DFT results

Task: estimate the PET-OMat-S (machine-learned potential) result for Ba2MgBi2 (Cmc21) (-0.8% uniaxial strain along [010]).
Answer: strain energy 0.242 meV/atom and uniaxial stress (tension positive) -0.234 GPa

Task: estimate the PET-OMAD-S (machine-learned potential) result for Cd2SeTe (P3m1) (+2% biaxial strain in the (11-20) plane).
Answer: strain energy 4.985 meV/atom and half-trace of the in-plane stress tensor (compression negative) 1.300 GPa

Q: What does PET-MAD-S 1.6 (machine-learned potential) give for Cu3AuSn6 (R-3m, no. 166) (ε_[0001] = -2%, uniaxial)?
A: The strain energy is 1.888 meV/atom and the uniaxial stress (tension positive) is -1.337 GPa.

Task: estimate the PET-OMat-S (machine-learned potential) result for BaCuZn2 (Cmcm, no. 63) (ε = +1.5% along [100], all other strain components zero).
Answer: strain energy 1.042 meV/atom and uniaxial stress (tension positive) 0.963 GPa

Task: estimate the r²SCAN result for Sr4PdAu3 (Pmm2, no. 25) (ε = +1.5% along [001], all other strain components zero).
Answer: strain energy 1.226 meV/atom and uniaxial stress (tension positive) 0.973 GPa

Task: estimate the Stillinger-Weber (force field) result for Cd2Hg4Se3S3 (P1, no. 1) ((010)-plane biaxial strain: +2%).
Answer: strain energy 6.596 meV/atom and half-trace of the in-plane stress tensor (compression negative) 1.974 GPa

Q: What does GGA-PBEsol give for SnGe4S3Te2 (R3m, no. 160) ((0001)-plane biaxial strain: +1.6%)?
A: The strain energy is 3.447 meV/atom and the half-trace of the in-plane stress tensor (compression negative) is 1.557 GPa.

Task: estimate the r²SCAN result for orthorhombic barium indate (ε_[010] = -2%, uniaxial).
Answer: strain energy 2.278 meV/atom and uniaxial stress (tension positive) -2.007 GPa